Computed values

Q: What does r2SCAN+rVV10 give for trigonal InTe₃ (space group P3̄m1)?
A: The V/N is 35.4 A^3/atom.

Q: What does HSE06 give for trigonal AlGaN₂ (space group P3m1)?
A: The V/N is 10.9 A^3/atom.

Q: What does r2SCAN give for Ag12Re4O16Te3Se (space group R3)?
A: The V/N is 20.5 A^3/atom.

Q: What does r2SCAN give for Zr6PtSb2 (space group P-62m)?
A: The V/N is 22.0 A^3/atom.

Q: What does r2SCANh give for hexagonal Ti₃ZrCs₂O₉ (space group P6₃/m)?
A: The V/N is 17.7 A^3/atom.

Q: What does HSE06 give for trigonal Cu₂Mg₂Sr₂BaAs₂P₂ (space group P3̄1m)?
A: The V/N is 23.5 A^3/atom.

Task: estimate the rev-vdW-DF2 result for Sn2SeI2 (space group R-3m).
Answer: V/N 35.0 A^3/atom

Q: What does r2SCAN give for orthorhombic Rh₄FeMn₂Sb (space group Pmmn)?
A: The V/N is 14.7 A^3/atom.

Task: estimate the r2SCAN+rVV10 result for orthorhombic Ag₆BiO₁₁C (space group Imm2).
Answer: V/N 12.9 A^3/atom

Task: estimate the HSEsol result for orthorhombic Sc₂TeS₂ (space group Immm).
Answer: V/N 24.4 A^3/atom

Task: estimate the r2SCAN+rVV10 result for orthorhombic Ca₃TeSeS (space group Imm2).
Answer: V/N 26.8 A^3/atom

Q: What does HSE06+D3 give for monoclinic B₃As₂P (space group Cc)?
A: The V/N is 12.5 A^3/atom.

Task: estimate the r2SCAN result for Hf2FeIr5B2 (space group P4/mbm).
Answer: V/N 13.5 A^3/atom

Q: What does r2SCAN give for Ag12RhWO8(PO4)2 (space group F23)?
A: The V/N is 14.4 A^3/atom.

Task: estimate the r2SCAN result for orthorhombic TiLu₂O₅ (space group Cmcm).
Answer: V/N 13.9 A^3/atom

Task: estimate the r2SCAN+rVV10 result for trigonal KBa₄C₁₂H₈ (space group P3m1).
Answer: V/N 13.3 A^3/atom